{"formula": "5-atom Mg cluster on clean beta-phase Si3N4(0001)", "case": "lowest form found, unreacted with the surface", "xc": "r2SCAN+rVV10", "remark": "this method missed its lab check; the surface is metastable, as it has a lower form; the flat form isn't level", "energy per atom relative to the bulk metal [eV]": -1.42, "per-atom atomisation energy of the adsorbed cluster into gas-phase atoms, leaving the clean slab [eV]": 3.24, "fragmentation energy into adsorbed clusters of 3 and 2 atoms [eV]": -1.15}